{"formula": "Rb2MnBr2Cl2", "sg": "I4/mmm", "case": "1 + 1 superlattice", "xc": "PBEsol", "remark": "not the ground state", "Hill-averaged Young's modulus [GPa]": 23.98, "elastic modulus C11 [GPa]": 41.22, "elastic modulus C12 [GPa]": 14.01, "elastic modulus C13 [GPa]": 11.33, "elastic modulus C33 [GPa]": 35.75, "elastic modulus C44 [GPa]": 4.95}